The initial uptake of MoCl5 after the inhibitor hexafluoroacetylacetone (enol) (100 Pa; a full layer wherever it stays) on bare W(110) vs. amorphous Si3N4 (4.3 nm⁻² NH2, 4.3 nm⁻² NH) (precursor partial pressure 10 Pa) was studied in transition-state theory on optB88-vdW//r2SCAN+rVV10 (no better than guessing on published processes) (remark: r2SCAN+rVV10 missed its lab check on sticking probabilities; first steps on ideal surfaces, not a film's selectivity; one patch of a glass that a learned potential made; the slab has a lower form; this approach missed its lab check on selectivity; uptake on Si3N4 is rough; uptake on W(110) may be too high), where its log10 of the uptake rate ratio of W(110) to Si3N4 at 250 °C equals 11.0.